Calculated properties

uncovered (110) face of tungsten, Cl atom (bonded to 3 W of the surface; one of 2 alike) of reacted Cl2 (split into 2 × Cl (on W)), coverage 0.88 per nm²
functional: r2SCAN+rVV10
remark: other products may be lower
distance from Cl to the nearest surface W atom: 2.48 angstrom
maximum Cl–W bond distance to the substrate: 2.57 angstrom
Δz above the uppermost heavy atom of the adsorbate-free surface: 1.9 angstrom